crystal, system, functional, remark, isotropic component of the tin-119 hyperfine tensor [MHz], anisotropic part (A∥ − a)/2 of the ¹¹⁹Sn hyperfine interaction [MHz]
rutile tin dioxide, "oxygen self-interstitial, charge +1, spin 1/2, about C1 symmetry, nucleus: Sn with 6 O at 2.06 to 2.07 Å, 4.27 Å from the atom with the most spin", r2SCAN on HSE06 geometries, the isotropic part lacks core polarization, 12.2, -0.27